{"formula": "Au3TaSe3S", "sg": "R3m, no. 160", "xc": "WC", "remark": "doubtful: it includes the strain energy of another functional's geometry", "energy relative to the composition-weighted average of Au3TaSe4 and Au3TaS4 in their P-43m forms [meV/atom]": -3.438}